Computed values

GaAs, complex formed by a silicon atom occupying an arsenic lattice site and a gallium vacancy defect, μ_tot(q = -2) = 0 μB, μ_tot(q = -3) = 1 μB by HISS (remark: the pair isn't bound at some charges; such values missed their lab check) => relaxation energy in charge state -2, from the equilibrium geometry of charge state -3 0.19 eV, Huang–Rhys factor S for relaxation in charge state -2 from the geometry of charge state -3 10, effective phonon energy ħΩ in charge state -2, along the -2/-3 configuration coordinate 18 meV, relaxation energy in charge state -3, from the equilibrium geometry of charge state -2 0.20 eV, Huang–Rhys factor S for relaxation in charge state -3 from the geometry of charge state -2 11, effective phonon energy ħΩ in charge state -3, along the -2/-3 configuration coordinate 17 meV
beta-Ga₂O₃ (C2/m), complex formed by a nitrogen atom occupying an oxygen lattice site and an oxygen vacancy defect, on O bonded to 4 Ga at 2.01 Å on average and O bonded to 4 Ga at 2.01 Å on average, magnetization 1 μB per cell at charge +2 and 0 μB per cell at charge +1, not the lowest-energy form at charge +2 by HISS (remark: such values missed their lab check) => relaxation energy in charge state +2, from the equilibrium geometry of charge state +1 1.61 eV, Huang–Rhys factor S for relaxation in charge state +2 from the geometry of charge state +1 46, effective phonon energy ħΩ in charge state +2, along the +2/+1 configuration coordinate 31 meV, relaxation energy in charge state +1, from the equilibrium geometry of charge state +2 1.74 eV, Huang–Rhys factor S for relaxation in charge state +1 from the geometry of charge state +2 39, effective phonon energy ħΩ in charge state +1, along the +2/+1 configuration coordinate 40 meV
monoclinic HfO₂ (P2₁/c), complex formed by a barium atom occupying a hafnium lattice site and hydrogen in an interstitial position, total magnetic moment 1 μB for q = 0 and 0 μB for q = -1, metastable configuration at q = -1 by r²SCAN (remark: one charge is never the lowest (negative U); from an extrapolated curve; such values missed their lab check) => relaxation energy in charge state 0, from the equilibrium geometry of charge state -1 0.90 eV, Huang–Rhys factor S for relaxation in charge state 0 from the geometry of charge state -1 40
bixbyite In₂O₃ (Ia-3), complex formed by a nitrogen atom occupying an oxygen lattice site and an indium vacancy defect, In site surrounded by 6 O atoms averaging 2.19 Å away, m_tot(q = +2) = 0 μB, m_tot(q = +1) = 1 μB by r²SCAN (remark: it has rearranged away from the named sites; one charge is never the lowest (negative U); such values missed their lab check) => relaxation energy in charge state +2, from the equilibrium geometry of charge state +1 1.30 eV, Huang–Rhys factor S for relaxation in charge state +2 from the geometry of charge state +1 36, effective phonon energy ħΩ in charge state +2, along the +2/+1 configuration coordinate 33 meV, effective phonon energy ħΩ in charge state +1, along the +2/+1 configuration coordinate 35 meV